{"formula": "titanium trialuminide", "sg": "No. 139", "case": "substitutional Nb on the Ti site (Nb_Ti) (site 2 of 2), with 25% niobium", "xc": "r2SCAN", "a [Å]": 3.849, "c-axis length [Å]": 33.68, "mean dopant-site bond length (CN = 12) [Å]": 2.830, "relative change in volume per atom [%]": 0.147}
{"formula": "Zr2PS2", "sg": "R-3m", "case": "sheet, 2 layers", "xc": "r²SCAN+D3(BJ)", "DOS within ~0.2 eV of E_F [states/eV per atom]": 0.371}
{"formula": "Cu2B2SSe3", "sg": "No. 5", "case": "substitutional Te on the S site (Te_S), sublattice concentration 1/4", "xc": "PBEsol", "computed maximum gap around the Fermi energy [eV]": 1.291, "computed gap between the highest occupied and lowest unoccupied levels [eV]": 1.291}
{"formula": "vanadium digermanide", "sg": "No. 180", "case": "(11-20) surface, 8.7 Å thick", "xc": "BEEF-vdW", "vacuum work function [eV]": 4.5}